DFT (PBEsol) predicts that antipolar orthorhombic Pbca Hf0.25Zr0.75O2 with a gadolinium cation fraction of 6.25% and a compensating oxygen-vacancy concentration of 1.56% of O sites (stress-free, Zr23Hf7Gd2O63 SQS supercell, one configuration) (remark: not checked against measurements) has a shortest edge of the pseudocubic cell of 5.035 Å, a middle edge of the pseudocubic cell of 5.097 Å and a longest edge of the pseudocubic cell of 5.257 Å.

DFT-LDA predicts that the polar Pca2₁ phase of ZrO2 with 12.5 cat.% Y and compensating vacancies on 3.12% of O sites (in-plane lattice fixed to the polar phase's (001) plane at 0% biaxial strain, most stable orientation of this phase, one Zr28Y4O62 special quasirandom structure) (remark: not checked against measurements) has a shortest edge of the pseudocubic cell of 5.056 Å, a middle edge of the pseudocubic cell of 5.102 Å and a longest edge of the pseudocubic cell of 5.220 Å.